DFT results

At the HSE06 level, the point defect Ptᵢ in anatase titania (space group I4₁/amd) (remark: a lower state may be missing; spin-orbit coupling matters here, and is left out; less sure for a partly filled d or f shell; the host's gap is unsure; this method missed its lab check) shows a (+2/+4) transition level above the valence band of 1.98 eV and a (+2/+4) transition level below the conduction band of 1.71 eV.

At the DD-RSH-CAM level, the point defect Y_Si in α-silicon nitride (Wyckoff 6c, CN = 4 (N), d_avg = 1.74 Å) (remark: the carriers may be the host's own; a charge may not be stable; this method missed its lab check) shows a (+2/+3) triple donor level above the valence band of 0.55 eV, a (+2/+3) triple donor level below the conduction band of 6.70 eV, a (+1/+2) double donor level above the valence band of 0.86 eV, a (+1/+2) double donor level below the conduction band of 6.39 eV, a (0/+1) donor level above the valence band of 1.11 eV and a (0/+1) donor level below the conduction band of 6.14 eV.

According to r²SCAN, the (Li_Ga–F_O) defect complex in β-gallium(III) oxide (lowest-energy structure taken separately for each charge) (remark: not checked against measurements) has a (-1/0) acceptor level above the valence band of 0.60 eV, a ∂(ε(0/-1) − E_VBM)/∂P of -5 meV/GPa and a pressure coefficient of EC − ε(0/-1) of 50 meV/GPa.

According to HSE06, the point defect Osᵢ in diamond cubic silicon (space group Fd3̄m) (lowest-energy structure taken separately for each charge) has a (0/+1) donor level above the valence band of 0.35 eV, a ∂(ε(+1/0) − E_VBM)/∂P of -4 meV/GPa and a pressure coefficient of EC − ε(+1/0) of -14 meV/GPa. Experiment gives Si (Fd-3m) a defect level above the valence band of 0.3 eV (for Os, donor, interstitial (uncertain)).

According to DD-RSH-CAM, the point defect P_O in tetragonal PTO (space group P4mm) (site 1b, first coordination shell 1 × Ti, average site–Ti distance 1.76 Å) (remark: an unsure finite-size correction; a lower state may be missing; this method missed its lab check) has a (-1/+7) transition level above the valence band of 2.03 eV and a (-1/+7) transition level below the conduction band of 1.85 eV.

According to r²SCAN with HSE06 band edges, the point defect Sc_Ge in ordered Ge₀.₂₅Si₀.₇₅ (space group P4̄m2) (atomically ordered alloy) (remark: less sure for a partly filled d or f shell; a charge may not be stable; this method missed its lab check) has a (0/+1) donor level above the valence band of 0.18 eV, a (0/+1) donor level below the conduction band of 0.75 eV, a (-1/0) acceptor level above the valence band of 0.35 eV and a (-1/0) acceptor level below the conduction band of 0.57 eV.

At the HISS level, the point defect W_Hf in monoclinic hafnia (net magnetization 2 μB (q = 0), 3 μB (q = -1)) (remark: this method missed its lab check) shows a (-1/0) acceptor level above the valence band of 5.49 eV and a (-1/0) acceptor level below the conduction band of 1.09 eV.

At the r²SCAN with HSE06 band edges level, the point defect Niᵢ in wurtzite beryllia (space group P6₃mc) (remark: a lower state may be missing; less sure for a partly filled d or f shell; a charge may not be stable; the host's gap may be too narrow) shows a (-1/0) acceptor level above the valence band of 8.25 eV, a (-1/0) acceptor level below the conduction band of 1.32 eV, a (-2/-1) double acceptor level above the valence band of 8.38 eV and a (-2/-1) double acceptor level below the conduction band of 1.19 eV.

At the rev-vdW-DF2 level, the N_S defect in freestanding single-layer 2H-MoS₂ at +2% biaxial strain (remark: such values missed their lab check) shows a (0/+1) donor level above the valence band of -0.11 eV, a (0/+1) donor level below the conduction band of 1.42 eV, an ε(+1/0) vs. vacuum of -6.17 eV, a (-1/0) acceptor level above the valence band of 0.78 eV, a (-1/0) acceptor level below the conduction band of 0.53 eV and an ε(0/-1) vs. vacuum of -5.27 eV.

At the HSE06 level, interstitial Mo in wurtzite GaN (space group P63mc) (net spin 2 μB at charge +2 and 1 μB at charge +1) shows a (+1/+2) double donor level above the valence band of 2.42 eV and a (+1/+2) double donor level below the conduction band of 0.79 eV.

At the r²SCAN+rVV10 with HSE06 band edges level, the point defect Niᵢ in AlSb (aluminum antimonide) (space group F4̄3m) (remark: a lower state may be missing; spin-orbit coupling matters here, and is left out; less sure for a partly filled d or f shell) shows a (0/+1) donor level above the valence band of 0.29 eV and a (0/+1) donor level below the conduction band of 1.47 eV.

According to r²SCAN+rVV10 with HSE06 band edges, As on Cd's site in wurtzite CdS (space group P63mc) (remark: a charge may not be stable; an unsure finite-size correction) has a (+2/+3) triple donor level above the valence band of 0.08 eV and a (+2/+3) triple donor level below the conduction band of 2.15 eV.

According to rev-vdW-DF2, adsorbed Bi atom (Bi_ad) on free-standing monolayer 1T-HfSe₂ (remark: depends on the cell's size; such values missed their lab check) has a (-1/0) acceptor level above the valence band of 0.77 eV, a (-1/0) acceptor level below the conduction band of -0.20 eV and an ε(0/-1) vs. vacuum of -4.92 eV.

At the HISS level, the (Hᵢ–V_Zn) defect complex in InGaZnO₄ (IGZO) (space group P2/m) (cation-ordered structure, total magnetic moment 1 μB for q = 0 and 0 μB for q = -1) (remark: one charge is never the lowest (negative U); this method missed its lab check) shows a (-1/0) acceptor level above the valence band of 1.35 eV and a (-1/0) acceptor level below the conduction band of 2.70 eV.

At the DD-r²SCAN level, the (V_N–Si_Al) defect complex in 2H-aluminum nitride (lowest-energy structure taken separately for each charge) (remark: its two charges lie on unlike sites or axes; not checked against measurements) shows a (0/+1) donor level above the valence band of 4.41 eV, a ∂(ε(+1/0) − E_VBM)/∂P of 2 meV/GPa and a pressure coefficient of EC − ε(+1/0) of 42 meV/GPa.

According to rev-vdW-DF2, a vacancy of Cl in free-standing monolayer ZrNCl (β) (remark: a shallow level, mostly set by the cell's size; depends on the cell's size; such values missed their lab check) has a (0/+1) donor level above the valence band of 1.57 eV, a (0/+1) donor level below the conduction band of 0.34 eV and an ε(+1/0) vs. vacuum of -5.30 eV.

According to HSE06, the N_O defect in a-In-Ga-Zn-O with a cation ratio of In:Ga:Zn = 3:1:2 (at an O site with original In–O bond lengths of 2.03, 2.05 and 2.08 Å) (remark: a learned potential made the glass; not checked against measurements, and a related check on crystals missed; one site in one model) has a (-1/+1) transition level above the valence band of 1.33 eV.

At the r²SCAN with HSE06 band edges + a polaron self-interaction correction level, the point defect Sr_Zr in ferroelectric orthorhombic zirconium dioxide (remark: a charge may not be stable; the host's gap may be too narrow; the carriers probably lie mostly on the host's atoms) shows a (-2/-1) double acceptor level above the valence band of 1.19 eV and a (-2/-1) double acceptor level below the conduction band of 4.31 eV.

According to DD-RSH-CAM, the point defect S_C in C (carbon) (space group Fd3̄m) has a (+1/+2) double donor level above the valence band of 2.73 eV, a (+1/+2) double donor level below the conduction band of 2.82 eV, a (0/+1) donor level above the valence band of 3.79 eV, a (0/+1) donor level below the conduction band of 1.77 eV, a (-1/0) acceptor level above the valence band of 5.26 eV and a (-1/0) acceptor level below the conduction band of 0.30 eV.

At the r²SCAN with HSE06 band edges + a polaron self-interaction correction level, the point defect Pᵢ in zinc-blende ZnSe (space group F4̄3m) (remark: a lower state may be missing; a charge may not be stable; the host's gap may be too narrow) shows a (-1/0) acceptor level above the valence band of 1.65 eV and a (-1/0) acceptor level below the conduction band of 0.77 eV.

According to r²SCAN, the point defect V_O in HfSiO₄ (hafnium orthosilicate) (space group I4₁/amd) (lowest-energy structure taken separately for each charge) (remark: the spin is unsure; not checked against measurements) has a (-2/0) transition level above the valence band of 5.45 eV, a ∂(ε(0/-2) − E_VBM)/∂P of 14 meV/GPa and a pressure coefficient of EC − ε(0/-2) of 11 meV/GPa.

According to r²SCAN with HSE06 band edges + a hydrogenic model with r²SCAN's band mass, the point defect Br_O in rutile germania (space group P4₂/mnm) (remark: the host's gap may be too narrow; this method missed its lab check) has a (0/+1) donor level above the valence band of 3.73 eV and a (0/+1) donor level below the conduction band of 0.02 eV.

According to HISS, the point defect P_O in α-aluminum oxide (net magnetization 1 μB (q = 0), 0 μB (q = -1)) (remark: this method missed its lab check) has a (-1/0) acceptor level above the valence band of 5.05 eV and a (-1/0) acceptor level below the conduction band of 4.40 eV.

At the dielectric-dependent range-separated hybrid r²SCAN level, C replacing one S atom in isolated 1L puckered GeS (remark: the defect holds the carrier little better than the perfect sheet does; such values missed their lab check) shows a (-2/-1) double acceptor level above the valence band of 3.07 eV, a (-2/-1) double acceptor level below the conduction band of 0.39 eV and an ε(-1/-2) vs. vacuum of -3.07 eV.